Computed values

ZrTiS3Se (No. 156), +1.8% shear, axes [1-100] and [0001] / r²SCAN+D3(BJ) / strain energy E_s: 0.274 meV per atom / shear stress σ_s: 0.237 GPa
ordered Hf0.75Zr0.25O2 (No. 1), +3% shear, axes [010] and [001] / SevenNet-l3i5 (machine-learned potential) / strain energy E_s: 2.823 meV per atom / shear stress σ_s: 2.540 GPa
magnesium germanium nitride (No. 160), -1.6% biaxial strain parallel to (0001) / DFT (PBEsol) / strain energy E_s: 6.803 meV per atom / average of the two in-plane principal stresses (tension taken as positive): -5.684 GPa
Ca2AgSn (No. 38), -1.2% biaxial strain parallel to (100) / revPBE / strain energy E_s: 1.676 meV per atom / average of the two in-plane principal stresses (tension taken as positive): -0.807 GPa
niobium oxide arsenate (No. 129), uniaxial ε_[110] = +2%, ε_⊥ = 0 / DFT (PBE) / strain energy E_s: 2.795 meV per atom / uniaxial tensile stress (negative in compression): 3.709 GPa
TaNb2WRu2 (No. 99), -0.75% biaxial strain parallel to (110) / SevenNet-l3i5 (machine-learned potential) / strain energy E_s: 1.287 meV per atom / average of the two in-plane principal stresses (tension taken as positive): -1.709 GPa
Y6ScAlN8 (No. 10), uniaxial ε_[100] = +1.5%, ε_⊥ = 0 / PET-MAD-S 1.6 (machine-learned potential) / strain energy E_s: 2.627 meV per atom / uniaxial tensile stress (negative in compression): 4.103 GPa
α-beryllium bromide, uniaxial [001] strain of -1.2% / PBE+D3(BJ) / strain energy E_s: 0.627 meV per atom / uniaxial tensile stress (negative in compression): -0.566 GPa
In8Te3Se3S2 (No. 6), +2% biaxial strain parallel to (001) / SevenNet-l3i5+D3(BJ) (machine-learned potential) / strain energy E_s: 4.861 meV per atom / average of the two in-plane principal stresses (tension taken as positive): 1.220 GPa
Cu2InAlO4 (No. 164), -1.6% biaxial strain parallel to (0001) / SevenNet-0+D3(BJ) (machine-learned potential) / strain energy E_s: 4.001 meV per atom / average of the two in-plane principal stresses (tension taken as positive): -3.500 GPa
ordered WSe0.5Te1.5 (No. 156), +2.4% biaxial strain parallel to (0001) / rVV10 / strain energy E_s: 13.29 meV per atom / average of the two in-plane principal stresses (tension taken as positive): 3.398 GPa
argutite (germanium dioxide), uniaxial [001] strain of -2.4% / DFT (PBEsol) / strain energy E_s: 7.624 meV per atom / uniaxial tensile stress (negative in compression): -10.82 GPa